crystal & case & method & remark & result \\
\hline
a free-standing (110) film of 8 cation layers cut from monoclinic (P21/c) HfO2 & with 3 HCl taken up on each face per 38 Å² cell & r2SCAN+rVV10 & not checked against measurements; sensitive to the arrangement of H; the k-mesh can miss a band edge & electron affinity measured from the bulk EC to the mean of the two surface vacuum levels 4.26 eV \\
free-standing (101) slab of polar orthorhombic (Pca21) ZrO2 with 6 cation layers & polar axis c, with 3 H2O taken up on each face and 1 × (H⁺ taken off on the positive face and H⁺ added on the negative face) per 37 Å² cell & HSE06 on r2SCAN+rVV10 geometries & not checked against measurements; sensitive to the arrangement of H; the k-mesh can miss a band edge & bulk-based EA of the positively polarized surface 0.67 eV; electron affinity from the bulk CBM at the negative polar surface 0.95 eV \\
free-standing (100) slab of polar orthorhombic (Pca21) Hf0.5Zr0.5O2 with 4 cation layers & polar axis c, Hf and Zr in alternate planes, in-plane lattice relaxed, with areas as cut, bare, faces named by its polarization as cut & HSE06 on r2SCAN+rVV10 geometries & not checked against measurements; the film left that phase as it relaxed, and what it became depends on the search; the k-mesh can miss a band edge & χ (P⁺ surface) 3.13 eV; electron affinity (EA) on the face with negative polarisation charge 3.13 eV \\